Computed values

[r²SCAN] RbCrSe₂ in No. 160: lowest optical phonon frequency at Γ (imaginary shown as negative) = 47.29 cm^-1